molybdenum(IV) selenide, two-dimensional structure, uniaxial strain ε_yy = +2%, y in-plane and ⊥ shortest lattice vector by GGA-PBEsol -> average nearest-neighbor distance 2.515 Å, vertical distance between the top and bottom atoms 3.310 Å, minimum first-shell distance around Mo 2.515 Å, longest Mo bond length in the first coordination shell 2.531 Å, lateral strain ε_lat (in-plane) -0.395 %
monoclinic ordered Mg0.125Zn0.875O (Cm), under uniaxial strain of +3% in the [100] direction, other dimensions fixed by GGA-PBEsol -> average nearest-neighbor distance 1.990 Å, minimum first-shell distance around Mg 1.979 Å, longest Mg bond length in the first coordination shell 2.005 Å
orthorhombic ordered Sn0.5Ge0.5O2 (Pnc2), biaxially strained by +3% in the (001) plane, cell otherwise fixed by r²SCAN -> average nearest-neighbor distance 1.936 Å, minimum first-shell distance around O 1.900 Å, longest O bond length in the first coordination shell 2.116 Å
monoclinic Al4As5Ga3P2 (Cm), biaxially strained by -3% in the (010) plane, cell otherwise fixed by GGA-PBEsol -> average nearest-neighbor distance 2.360 Å, minimum first-shell distance around As 2.389 Å, longest As bond length in the first coordination shell 2.407 Å
W2Nb (I4/mmm), on the lattice of W2Mo by GGA-PBEsol -> average nearest-neighbor distance 2.710 Å, average distance from the Nb site to its 8 nearest neighbors 2.738 Å
hexagonal tantalum heminitride (P63/mmc), in the Re2N lattice by GGA-PBE -> average nearest-neighbor distance 2.129 Å, average distance from the Ta site to its 3 nearest neighbors 2.129 Å
Co4Ni4Si3Ge (Pm), +2% uniaxial strain along [010], other dimensions held by GGA-PBE -> average nearest-neighbor distance 2.335 Å, minimum first-shell distance around Si 2.265 Å, longest Si bond length in the first coordination shell 2.756 Å
monoclinic In4SSb2Te8 (C2/m), in the Bi4Sb2STe8 lattice by r2SCAN+rVV10 -> average nearest-neighbor distance 2.870 Å, average distance from the In site to its 6 nearest neighbors 2.971 Å
monoclinic Rh2Ru3 (C2/m), [001], [010] shear strain component = +4.5% by GGA-PBE -> average nearest-neighbor distance 2.621 Å, minimum first-shell distance around Ru 2.592 Å, longest Ru bond length in the first coordination shell 2.815 Å
rhombohedral ordered Sn0.25Si0.25Ge0.5 (R3m), biaxially strained by +2.4% in the (0001) plane, cell otherwise fixed by GGA-PBE -> average nearest-neighbor distance 2.521 Å, minimum first-shell distance around Si 2.431 Å, longest Si bond length in the first coordination shell 2.572 Å
LaLuO3 (C2/m), +1.5% uniaxial strain along [010], other dimensions held by GGA-PBE -> average nearest-neighbor distance 2.262 Å, minimum first-shell distance around Lu 2.112 Å, longest Lu bond length in the first coordination shell 2.232 Å
AuAlSn2 (P-3m1), on the lattice of AuInSn2 by GGA-PBEsol -> average nearest-neighbor distance 2.917 Å, average distance from the Al site to its 8 nearest neighbors 3.037 Å